First-principles data

In2Na2AsP (#2) was studied in SevenNet-l3i5 (machine-learned potential), where its compression modulus equals 24 GPa.
Within DFT (r2SCAN), Y3Ga2Ge2 (C2/m) is found to have a compression modulus of 80 GPa.
PtNbS3Se (#6) was studied in rVV10, where its compression modulus equals 50 GPa.
MoWS2Se2 (#10) was studied in PET-MAD-S 1.6+D3(BJ) (machine-learned potential), where its compression modulus equals 51 GPa.
BiNO4 (#39) was studied in rVV10, where its compression modulus equals 39 GPa.
Sb2Se2Te (C2/m) was studied in r2SCAN+D3(BJ), where its compression modulus equals 34 GPa.
Within DFT (PBEsol), Au3Rb2CsSb2 (#166) is found to have a compression modulus of 20 GPa.
Within DFT (LDA), Sn3S4Se2 (#12) is found to have a compression modulus of 40 GPa.
CuGdO2 (#166) was studied in DFT (r2SCAN), where its compression modulus equals 123 GPa.
Within MACE-MPA-0 (machine-learned potential), GaAl5P4As2 (#8) is found to have a compression modulus of 90 GPa.
Nb5Ta (#216) was studied in hybrid DFT (HSE06), where its compression modulus equals 192 GPa.
Ta3C2 (#167) was studied in PET-OMat-S (machine-learned potential), where its compression modulus equals 274 GPa.